DFT results

- W substituting for Si at the coincidence interface of Si-terminated CoSi2(111) with two sheets of graphene, one solute in every 1.10 nm², 3:7 surface cells coincident, 10.9° twist, graphene lattice strained by 0.1% and 0.1%: r2SCAN+rVV10 (remark: the same calculation in r2SCAN missed its lab check; an idealized interface, with no sites tried inside the graphene) Rice-Wang change in work of separation per solute atom, solute on the CoSi2 fracture surface (negative if embrittling) 0.02 eV, change in ideal work of separation per unit area on solute segregation, solute remaining on the CoSi2 surface 0.00 J m⁻²
- Y solute at the Σ9(221)[1-10] STGB in bcc Mo, one impurity atom per 0.89 nm²: DFT (r2SCAN) (remark: only its sign was checked against measurements) effect of solute on work of separation, per solute atom, Rice-Wang (positive = cohesion-enhancing, negative = embrittling), ground-state solute site on either fracture surface -1.02 eV, ΔW_sep (solute at its lowest-energy fracture-surface site) -0.18 J m⁻²
- O segregated at the Σ5 (210)[001] symmetric tilt grain boundary in fcc Al, one impurity atom per 0.89 nm²: DFT (r2SCAN) (remark: only its sign was checked against measurements) change in ideal work of separation per segregant atom, Rice-Wang thermodynamic model, segregant remaining at its as-fractured site (negative if embrittling) -0.29 eV, areal change in separation energy caused by the solute, with no solute rearrangement to other sites on the fracture surface -0.05 J m⁻²
- titanium at the coherent interface between Rh(111) and Ru(0001), one solute per 0.75 nm² of interface, lattice-matched at 1:1 surface cells with a 0° twist, mismatch strain of -0.6% and -0.6% taken up by Ru: RPBE (remark: the same calculation in r2SCAN missed its lab check; an idealized interface, with no sites tried inside the Ru; the conductor would break within itself first) free-surface minus interface segregation energy per solute atom (Rice-Wang, negative = embrittling), with the solute on the Rh fracture surface -0.50 eV
- C segregated at the Σ5 (210)[001] symmetric tilt grain boundary in fcc Ag, one impurity atom per 0.75 nm²: DFT (r2SCAN) (remark: only its sign was checked against measurements) effect of solute on work of separation, per solute atom, Rice-Wang (positive = cohesion-enhancing, negative = embrittling), ground-state solute site on either fracture surface 0.00 eV, ΔW_sep (solute at its lowest-energy fracture-surface site) 0.00 J m⁻²
- P substituting for Al at the coincidence interface of Al-terminated θ-CuAl2(001) with Ta-terminated WC-type TaN(0001), one solute atom per 1.08 nm², matched at 3:15 surface cells, rotated by 15°, TaN strained by 0.1% and -3.7%: DFT (r2SCAN) (remark: this method missed its lab check; an idealized interface, with no sites tried inside the TaN; may depend strongly on the coverage; the host has moments that may be an artifact; the conductor would break within itself first; the fracture surfaces are metastable) Rice-Wang change in work of separation per solute atom, solute on the TaN fracture surface (negative if embrittling) -2.11 eV, change in ideal work of separation per unit area on solute segregation, solute remaining on the TaN surface -0.31 J m⁻²
- interstitial C at the coincidence interface of tetragonal WSi2(110) with N-terminated TiN(111), one solute atom per 0.71 nm², matched at 4:9 surface cells, rotated by 0.2°, TiN strained by 1.2% and 0.4%: RPBE (remark: the same calculation in r2SCAN missed its lab check; an idealized interface, with no sites tried inside the TiN; the fracture surfaces are metastable) Rice-Wang change in work of separation per solute atom, solute on the WSi2 fracture surface (negative if embrittling) -0.84 eV
- S-doped Mo(110)/bilayer graphene coincidence interface, one solute in every 1.12 nm², 16:22 surface cells coincident, 6.2° twist, graphene lattice strained by -0.1% and -2.6%: RPBE+D4 (remark: the same calculation in r2SCAN missed its lab check; an idealized interface, with no sites tried inside the graphene; its dispersion energy is unsure; its electronic state is unsure) per-solute change in Griffith work of fracture with the solute retained on the graphene surface (Rice-Wang theory, negative if embrittling) 3.88 eV
- Al at the coincidence interface of Mo(110) with Ti(0001), one solute atom per 1.05 nm², matched at 15:14 surface cells, rotated by 0.4°, Ti strained by 1.4% and -0.6%: DFT-PBEsol (remark: the same calculation in r2SCAN missed its lab check; an idealized interface, with no sites tried inside the Ti; the partner has distorted; a lower, rearranged form isn't counted; may depend strongly on the coverage) free-surface minus interface segregation energy per solute atom (Rice-Wang, negative = embrittling), with the solute on the Ti fracture surface 1.30 eV
- P impurity at the coincidence interface of (111)-oriented Cu and (0001)-oriented Ti, one solute per 0.66 nm² of interface, lattice-matched at 4:3 surface cells with a 30° twist, mismatch strain of -0.6% and -0.6% taken up by Ti: RPBE (remark: the same calculation in r2SCAN missed its lab check; an idealized interface, with no sites tried inside the Ti; the conductor would break within itself first) free-surface minus interface segregation energy per solute atom (Rice-Wang, negative = embrittling), with the solute on the Cu fracture surface -0.14 eV
- molybdenum at the [1-10] tilt Σ3 (111) symmetric coincidence-site-lattice grain boundary in BCC W, one impurity atom per 0.70 nm²: DFT (r2SCAN) (remark: only its sign was checked against measurements) change in ideal work of separation per segregant atom, Rice-Wang thermodynamic model, segregant remaining at its as-fractured site (negative if embrittling) 0.02 eV, areal change in separation energy caused by the solute, with no solute rearrangement to other sites on the fracture surface 0.00 J m⁻²
- W at the coincidence interface of Rh(111) with Ta-terminated WC-type TaN(0001), one solute atom per 1.00 nm², matched at 16:13 surface cells, rotated by 13.9°, TaN strained by 1.5% and 1.5%: RPBE (remark: the same calculation in r2SCAN missed its lab check; an idealized interface, with no sites tried inside the TaN; the conductor would break within itself first) free-surface minus interface segregation energy per solute atom (Rice-Wang, negative = embrittling), with the solute on the Rh fracture surface -0.47 eV
- Sn substituting for Cu at the Σ5 (310)[001] symmetric tilt grain boundary in θ-CuAl2, one solute atom per 0.91 nm²: RPBE (remark: not checked against measurements) effect of solute on work of separation, per solute atom, Rice-Wang (positive = cohesion-enhancing, negative = embrittling), ground-state solute site on either fracture surface -1.94 eV
- Ru_Al substitutional defect at the Σ3 (112)[1-10] symmetric tilt GB in Al3Sc (L1_2), one impurity atom per 1.64 nm²: DFT-PBEsol (remark: not checked against measurements; the cut leaves faces that lie above the crystal's plain ones) effect of solute on work of separation, per solute atom, Rice-Wang (positive = cohesion-enhancing, negative = embrittling), ground-state solute site on either fracture surface -0.09 eV
- titanium at the coincidence-lattice interface of iridium (111) with the (0001) face of β-phase Si3N4, one solute atom per 1.60 nm², with Si3N4 strained 3.2% and 3.2% to fit a 25:3 surface-cell match at 30° rotation: RPBE (remark: the same calculation in r2SCAN missed its lab check; an idealized interface, with no sites tried inside the Si3N4; the fracture surfaces are metastable; includes a transfer of charge that parted faces wouldn't have) Rice-Wang change in work of separation per solute atom, solute on the Si3N4 fracture surface (negative if embrittling) 2.52 eV
- Pd segregated at the Σ5 (310)[001] symmetric tilt grain boundary in fcc Ir, one impurity atom per 0.94 nm²: DFT-PBEsol (remark: only its sign in r2SCAN was checked against measurements) change in ideal work of separation per segregant atom, Rice-Wang thermodynamic model, segregant remaining at its as-fractured site (negative if embrittling) -0.24 eV
- Si at the Mo(110)/TaN(0001) coincidence interface with N-terminated WC-type TaN, one solute atom per 1.05 nm², with TaN strained 1.4% and -0.7% to fit a 15:14 surface-cell match at 0.4° rotation: DFT-PBEsol (remark: the same calculation in r2SCAN missed its lab check; an idealized interface, with no sites tried inside the TaN; the fracture surfaces are metastable) free-surface minus interface segregation energy per solute atom (Rice-Wang, negative = embrittling), with the solute on the Mo fracture surface -1.15 eV
- Sc at the coincidence interface of Cu(111) with bcc Ta(110), one solute atom per 0.78 nm², matched at 14:10 surface cells, rotated by 10.2°, Ta strained by 3.1% and -2.7%: DFT-PBEsol (remark: the same calculation in r2SCAN missed its lab check; an idealized interface, with no sites tried inside the Ta; the conductor would break within itself first) free-surface minus interface segregation energy per solute atom (Rice-Wang, negative = embrittling), with the solute on the Cu fracture surface -0.21 eV
- tungsten at the Σ3 (112)[1-10] symmetric tilt grain boundary in fcc copper, one impurity atom per 0.63 nm²: RPBE (remark: only its sign in r2SCAN was checked against measurements) change in ideal work of separation per segregant atom, Rice-Wang thermodynamic model, segregant remaining at its as-fractured site (negative if embrittling) 0.86 eV
- Σ3 [1-10](111) symmetric tilt grain boundary in RuAl of CsCl type, doped with N on an interstitial site, one impurity atom per 0.62 nm²: DFT (r2SCAN) (remark: not checked against measurements; the fracture surfaces are metastable) change in ideal work of separation per segregant atom, Rice-Wang thermodynamic model, segregant remaining at its as-fractured site (negative if embrittling) -1.51 eV, areal change in separation energy caused by the solute, with no solute rearrangement to other sites on the fracture surface -0.39 J m⁻², free surface segregation energy of an interstitial solute relative to bulk RuAl, solute left in place on cleaving (< 0 when bound) -1.27 eV
- interstitial B at the Σ3 (112)[1-10] symmetric tilt grain boundary in fluorite CoSi2, one impurity atom per 1.04 nm²: RPBE (remark: not checked against measurements; it's nearly two separate defects in one place; the fracture surfaces are metastable) effect of solute on work of separation, per solute atom, Rice-Wang (positive = cohesion-enhancing, negative = embrittling), ground-state solute site on either fracture surface -1.02 eV
- Cu substituting for Al at the coincidence interface of RuAl(110) with Ti(0001), one solute atom per 1.26 nm², matched at 10:18 surface cells, rotated by 5.3°, Ti strained by -2.2% and -4.2%: RPBE (remark: the same calculation in r2SCAN missed its lab check; an idealized interface, with no sites tried inside the Ti; a lower structure may exist; a lower, rearranged form isn't counted; the conductor would break within itself first) Rice-Wang change in work of separation per solute atom, solute on the RuAl fracture surface (negative if embrittling) 0.33 eV
- Ru substituting for Mo at the coincidence interface of tetragonal MoSi2(110) with β-Si3N4(0001), one solute atom per 0.53 nm², matched at 3:1 surface cells, rotated by 29.9°, Si3N4 strained by 3.1% and 2.8%: DFT (r2SCAN) (remark: this method missed its lab check; an idealized interface, with no sites tried inside the Si3N4; the fracture surfaces are metastable) Rice-Wang change in work of separation per solute atom, solute on the MoSi2 fracture surface (negative if embrittling) 0.71 eV, change in ideal work of separation per unit area on solute segregation, solute remaining on the MoSi2 surface 0.21 J m⁻²
- Pt segregated to the coincidence interface between Mo(110) and TiN(001), one solute atom per 0.84 nm², with TiN strained -1.9% and -4.1% to fit a 12:10 surface-cell match at 26.2° rotation: DFT (r2SCAN) (remark: this method missed its lab check; an idealized interface, with no sites tried inside the TiN; the fracture surfaces are metastable) free-surface minus interface segregation energy per solute atom (Rice-Wang, negative = embrittling), with the solute on the Mo fracture surface -0.74 eV, change in work of separation per unit area (solute on the Mo fracture surface) -0.14 J m⁻²
- hafnium at the Σ3 (112)[1-10] symmetric tilt grain boundary in fcc rhodium, one impurity atom per 0.71 nm²: DFT (r2SCAN) (remark: only its sign was checked against measurements) effect of solute on work of separation, per solute atom, Rice-Wang (positive = cohesion-enhancing, negative = embrittling), ground-state solute site on either fracture surface -0.10 eV, ΔW_sep (solute at its lowest-energy fracture-surface site) -0.02 J m⁻²
- Si on a Hf site at the (100) twin boundary of monoclinic HfO2, charge state 0, one solute atom per 1.10 nm²: DFT-PBEsol (remark: not checked against measurements) effect of solute on work of separation, per solute atom, Rice-Wang (positive = cohesion-enhancing, negative = embrittling), ground-state solute site on either fracture surface -1.34 eV
- NiSi2(111) (Si-terminated)/3C-SiC(111) (Si-terminated) CSL interface with Cl in place of Ni, one solute atom per 1.13 nm², with SiC strained 2.9% and 2.9% to fit a 9:13 surface-cell match at 13.9° rotation: DFT-PBEsol (remark: the same calculation in r2SCAN missed its lab check; an idealized interface, with no sites tried inside the SiC; the conductor would break within itself first; includes a transfer of charge that parted faces wouldn't have) Rice-Wang change in work of separation per solute atom, solute on the SiC fracture surface (negative if embrittling) -3.74 eV
- Mn substituting for Cu at the coincidence interface of Al-terminated θ-CuAl2(001) with Ti(0001), one solute per 1.08 nm² of interface, lattice-matched at 3:15 surface cells with a 15° twist, mismatch strain of 0.1% and -3.6% taken up by Ti: DFT (r2SCAN) (remark: this method missed its lab check; an idealized interface, with no sites tried inside the Ti; the partner has distorted; the host has moments that may be an artifact; the interface was relaxed in a higher electronic state; the conductor would break within itself first; the fracture surfaces are metastable) Rice-Wang change in work of separation per solute atom, solute on the CuAl2 fracture surface (negative if embrittling) 0.15 eV, change in ideal work of separation per unit area on solute segregation, solute remaining on the CuAl2 surface 0.02 J m⁻²
- interfacial Mn at coincident Ru(0001)/w-AlN(000-1) (N-terminated), one solute atom per 0.76 nm², with AlN strained 0.5% and 0.5% to fit a 4:3 surface-cell match at 30° rotation: DFT-PBEsol (remark: the same calculation in r2SCAN missed its lab check; an idealized interface, with no sites tried inside the AlN) free-surface minus interface segregation energy per solute atom (Rice-Wang, negative = embrittling), with the solute on the Ru fracture surface 0.20 eV
- Ru substitution for W at the (103)[010] symmetric tilt GB in C11b-type WSi2, one impurity atom per 1.00 nm²: DFT (r2SCAN) (remark: not checked against measurements) effect of solute on work of separation, per solute atom, Rice-Wang (positive = cohesion-enhancing, negative = embrittling), ground-state solute site on either fracture surface -1.67 eV, ΔW_sep (solute at its lowest-energy fracture-surface site) -0.27 J m⁻², E_seg^FS (substitutional in bulk WSi2 → lowest-energy site on either fracture surface, negative = bound) -2.06 eV
- Pt solute at the Σ7(21-30)[0001] STGB in hcp Ru, one impurity atom per 0.61 nm²: DFT-PBEsol (remark: only its sign in r2SCAN was checked against measurements; the host has moments that may be an artifact) change in ideal work of separation per segregant atom, Rice-Wang thermodynamic model, segregant remaining at its as-fractured site (negative if embrittling) -0.23 eV
- Co replacing Ti at the Ta-terminated WC-type TaN(0001)/C54 TiSi2(001) coincidence interface, 1 solute atom/1.38 nm², supercell matching 7:19 surface cells, rotation θ = 4.2°, ε(TaN) = -1.2%, -1.8%, with a < b < c: DFT (r2SCAN) (remark: this method missed its lab check; an idealized interface, with no sites tried inside the TaN; may depend strongly on the coverage; the host has moments that may be an artifact; the fracture surfaces are metastable; the conductor would break within itself first) Rice-Wang change in work of separation per solute atom, solute on the TiSi2 fracture surface (negative if embrittling) -0.27 eV, change in ideal work of separation per unit area on solute segregation, solute remaining on the TiSi2 surface -0.03 J m⁻²